TaNb3C2P2 [P3m1, trigonal] by r2SCAN+SOC (remark: doubtful: it includes the strain energy of another functional's geometry) -> ΔHf -0.9 eV per atom
CuScCl4 [I-4] by hybrid DFT (HSE06) -> ΔHf -1.7 eV per atom
PtNiCu2Al4 [Pmmm, orthorhombic] by MS2 -> ΔHf -0.5 eV per atom
La2LiCuZn4 [Amm2, orthorhombic] by vdW-DF-cx (remark: doubtful: it includes the strain energy of another functional's geometry) -> ΔHf -0.2 eV per atom